DFT results

wurtzite Ga0.75Sc0.25N with Al on 50% of the cation sites, stress-free, one quasi-random Al24Sc12Ga12N48 cell, single domain; r2SCAN+rVV10; clamped-ion piezoelectric constant e33 -0.64 C/m²; internal-strain part of the piezoelectric constant e33 2.64 C/m²; clamped-ion elastic constant C33 388 GPa
Sc-substituted polar orthorhombic HfO$_2$ with Sc on 6.25% of cation sites and 1.56% of the O sites vacant to compensate it, one Hf$_{30}$Sc$_2$O$_{63}$ quasi-random supercell as a single-domain (111) film, equibiaxial strain of 0%, Voigt axes set with 1 on the long axis and 3 on the polarization vector counted from the fluorite structure; r2SCAN+rVV10; clamped-ion piezoelectric constant e33 0.59 C/m²; internal-strain part of the piezoelectric constant e33 -1.77 C/m²; clamped-ion elastic constant C33 448 GPa
Mg and Hf co-doped wurtzite GaN (8.33% and 8.33% of cation sites, respectively), (0001) film, -2% biaxial strain, one Ga$_{40}$Mg$_4$Hf$_4$N$_{48}$ SQS, single-domain; r2SCAN+rVV10; clamped-ion piezoelectric constant e33 -0.92 C/m²; internal-strain part of the piezoelectric constant e33 1.80 C/m²; clamped-ion elastic constant C33 455 GPa
wurtzite Al0.67Sc0.33N with B on 8.33% of the cation sites, (0001) film at -1% biaxial strain, one quasi-random Al28Sc16B4N48 cell, single domain; r2SCAN+rVV10; clamped-ion piezoelectric constant e33 -0.51 C/m²; internal-strain part of the piezoelectric constant e33 2.28 C/m²; clamped-ion elastic constant C33 385 GPa
HfO$_2$ (polar orthorhombic, No. 29) doped with Al and Nb on 3.12% and 3.12% of the cation sites respectively, unstressed, one Hf$_{30}$AlNbO$_{64}$ special quasi-random structure, single-domain, long axis labelled 1, positive 3 along the polarization relative to the fluorite parent phase; r2SCAN+rVV10; clamped-ion piezoelectric constant e33 0.61 C/m²; internal-strain part of the piezoelectric constant e33 -2.10 C/m²; clamped-ion elastic constant C33 458 GPa
Pca2₁ HfO$_2$, ε$_{biax}$ = 0%, (011) film, monodomain, axes: 1 long, 3 along P (P = 0 in fluorite); r2SCAN+rVV10; clamped-ion piezoelectric constant e33 0.62 C/m²; internal-strain part of the piezoelectric constant e33 -2.02 C/m²; clamped-ion elastic constant C33 455 GPa
Zn and Ti co-doped wurtzite Al$_{0.75}$Sc$_{0.25}$N (8.33% and 8.33% of cation sites, respectively), fully relaxed, single Al$_{28}$Sc$_{12}$Ti$_4$Zn$_4$N$_{48}$ SQS, single domain; r2SCAN+rVV10; clamped-ion piezoelectric constant e33 -0.62 C/m²; internal-strain part of the piezoelectric constant e33 3.02 C/m²; clamped-ion elastic constant C33 367 GPa
wurtzite BeO with Mg on 8.33% of the cation sites, stress-free, one quasi-random Be44Mg4O48 cell, single domain; r2SCAN+rVV10; clamped-ion piezoelectric constant e33 -0.52 C/m²; internal-strain part of the piezoelectric constant e33 1.25 C/m²; clamped-ion elastic constant C33 486 GPa